DFT results

Compound; Symmetry; Case; Method; Remark; Result
NaCuO2; Pnma; temperature: 300; r²SCAN+U; -; "lattice thermal conductivity in its best direction at 300 K by the Boltzmann equation in r2SCAN+U 33.00 W/(m K); mean lattice thermal conductivity with one isotope of each element at 300 K by the Boltzmann equation in r2SCAN+U 13.81 W/(m K); share of the heat-carrying phonons' scattering that is by four-phonon collisions at 300 K by the Boltzmann equation in r2SCAN+U 12.8 %; free path beyond which half of the heat is carried at 300 K by the Boltzmann equation in r2SCAN+U 19.0 nm; lattice thermal conductivity along a at 300 K by the Boltzmann equation in r2SCAN+U 3.64 W/(m K); lattice thermal conductivity along b at 300 K by the Boltzmann equation in r2SCAN+U 33.00 W/(m K)"
spinel Ni2GeO4; -; temperature: 300; r²SCAN+U; without scattering by spins; "lattice thermal conductivity in its best direction at 300 K by the Boltzmann equation in r2SCAN+U 35.89 W/(m K); mean lattice thermal conductivity with one isotope of each element at 300 K by the Boltzmann equation in r2SCAN+U 37.11 W/(m K); lattice thermal conductivity along a at 300 K by the Boltzmann equation in r2SCAN+U 35.89 W/(m K); lattice thermal conductivity along b at 300 K by the Boltzmann equation in r2SCAN+U 35.89 W/(m K); lattice thermal conductivity along c at 300 K by the Boltzmann equation in r2SCAN+U 35.89 W/(m K)"